{"formula": "WSi₂", "sg": "I4/mmm, No. 139", "case": "V_W-V_Si divacancy", "xc": "RPBE", "remark": "not checked against measurements; uses lower magnetic states in which it wasn't relaxed; may not be converged with the cell's size", "binding energy Eb (positive means attraction) for Si vacancy and W vacancy [eV]": 0.32}
{"formula": "adjacent Re_Mo–O_Te complex in free-standing monolayer 2H-MoTe₂", "xc": "rev-vdW-DF2", "remark": "not checked against measurements", "binding energy Eb (positive means attraction) for neutral pair from neutral constituents [eV]": -0.08}